DFT results

| formula | symmetry | case | method | remark | result |
|---|---|---|---|---|---|
| Ni2Si3P3 | R-3 | - | r2SCAN | - | shear modulus 72 GPa; Young's modulus 182 GPa |
| SrIrSb | No. 198 | - | r2SCAN | - | volume 27.4 Å³/atom |
| Zr5TaN6 | No. 12 | - | r2SCAN | - | magnetic moment 0.00 μB/atom |
| Cu5Nb4O12 | No. 12 | - | r2SCAN | - | formation energy -2.00 eV/atom |
| Hf6Ga3Ge6SiTe2 | No. 119 | - | r2SCAN+rVV10 | - | magnetic moment 0.00 μB/atom |
| (103) BaIrTe3 surface | No. 62 | - | r2SCAN | - | surface energy 0.43 J/m2 |
| ordered SrSn0.5Si0.5N2 | No. 4 | - | HSEsol | - | formation energy -0.85 eV/atom |
| Tl12SiO4(TeO3)4 | No. 217 | - | r2SCAN | - | volume 20.8 Å³/atom |
| Sc6Ni12IrPt3Si7 | No. 160 | - | r2SCAN | - | shear modulus 81 GPa; Young's modulus 211 GPa |
| Li4RhH5 | No. 87 | face: (0 0 1) | r2SCAN | - | mean surface energy of the equilibrium shape 0.49 J/m²; share of the equilibrium shape on its main form of face 61 %; flatness of the equilibrium shape 1.35; elongation of the equilibrium shape 1; sphericity of the equilibrium shape 0.91; formation energy of a 5 nm particle -0.420 eV per atom |
| KBiTe2 | R-3m | - | r2SCAN+rVV10 | - | density 5.75 g/cm³; energy above competing phases -60 meV/atom; cohesive energy 2.85 eV/atom |
| Cu2Au3Al12Si | C2/m | - | r2SCAN | - | magnetic moment 0.00 μB/atom |
| YAgO2 | P63/mmc | - | r2SCAN | - | shear modulus 31 GPa; Young's modulus 84 GPa |
| CaHf2N3 | No. 194 | - | r2SCAN+rVV10 | - | calculated band gap 0.00 eV |
| CsMgBi | Pnma | (101) surface | r2SCAN+rVV10 | - | surface energy 0.28 J/m2 |
| Mg2Al4C4H | P3m1 | no spin | r2SCAN | - | density 2.85 g/cm³; cohesive energy 4.65 eV/atom |
| RhSnCl5 | No. 14 | In_Sn defect | r2SCAN+rVV10, against HSE06's band edges | relaxed again to a c axis 14% shorter than its try's | defect's donor level, below the conduction-band bottom 1.44 eV; defect's acceptor level, above the valence-band top 1.78 eV; defect's deepest level, from the nearer band edge 1.44 eV; peak of the defect's emission 0.00 eV; defect's classical barrier to capture 0.00 eV |
| Sr4Bi2Se | No. 122 | - | r2SCAN+rVV10 | - | density 5.78 g/cm³; energy above competing phases 24 meV/atom; cohesive energy 3.67 eV/atom |
| Mg8TiBe8Sn15P32 | No. 81 | - | r2SCANh | - | formation energy -0.35 eV/atom |
| (10-11) Hf3WC4 surface | No. 194 | - | r2SCAN | - | surface energy 2.93 J/m2 |
| NaLiCuPO4 | No. 20 | - | r2SCAN | - | hole self-trapping energy 1.47 eV; depth of the self-trapped hole's level 2.80 eV |
| RbTiO3 | C2/m | - | HSE06 | - | calculated band gap 4.81 eV |
| Zn7Ge(SH)12F4 | No. 5 | - | r2SCAN | - | magnetic moment 0.00 μB/atom |
| TlAg6Sc5(SeO4)12 | No. 12 | - | HSE06 | - | calculated band gap with spin-orbit coupling 2.76 eV |